Computed values

## Pd5 Pt1 Y2 (space group Pbam)
DFT (r2SCAN) results
400–700 nm absorption cross section per volume of a sphere in water in the small-particle limit: 8.1 μm²/μm³
700–1350 nm absorption cross section per volume of a sphere in water in the small-particle limit: 6.1 μm²/μm³

## ScAu4Zn3 (space group P4/mmm)
DFT (r2SCAN) results
400–700 nm absorption cross section per volume of a sphere in water in the small-particle limit: 19 μm²/μm³
700–1350 nm absorption cross section per volume of a sphere in water in the small-particle limit: 3.3 μm²/μm³

## Ti4CuC2 (space group Cmcm)
DFT (r2SCAN) results
400–700 nm absorption cross section per volume of a sphere in water in the small-particle limit: 14 μm²/μm³
700–1350 nm absorption cross section per volume of a sphere in water in the small-particle limit: 6.5 μm²/μm³

## As4 La2 Pd3 Pt1 (space group P-4m2)
DFT (r2SCAN) results
400–700 nm absorption cross section per volume of a sphere in water in the small-particle limit: 18 μm²/μm³
700–1350 nm absorption cross section per volume of a sphere in water in the small-particle limit: 8.0 μm²/μm³